Calculated properties

Crystal; Symmetry; Case; Functional; Remark; Result
tetragonal CrCuAl2; P4/mmm; neutral Cr vacancy, 32-atom simulation cell, with respect to the elemental phases; HSE06; doubtful: it includes the strain energy of another functional's geometry; formation enthalpy 0.3 eV
orthorhombic Rh3P2; C222; substitutional S impurity at the P site, 1 in every 12 substituted; r²SCAN+D3(BJ); -; ΔE_sub 0.6 eV
monoclinic CaWO4; C2/c; substitutional Lu impurity at the Ca site, 1 in every 4 substituted; BEEF-vdW; -; ΔE_sub 0.7 eV
monoclinic Co2Pt2Cu3; C2/m; (001) face, film thickness 11.9 Å; HSE06; -; magnetic moment per atom 0.7 Bohr magnetons per atom
CaLa2Zn3; P4/mmm; Ag substituting for Zn (next to 4 Ca and 4 La), 1 in 12; MACE-MPA-0 (machine-learned potential); -; ΔE_sub 0.0 eV
tetragonal Sr4InAu3N4; I4mm; -; vdW-DF-C09; -; calculated energy band gap 0.0 eV
InBN2; I-42d; -; PBEsol; -; enthalpy of formation -0.4 eV/atom
hexagonal Au3Ag2In3; P63/mcm; substitutional Cd impurity at the Ag site, 1 in every 8 substituted; PBEsol; -; ΔE_sub -0.1 eV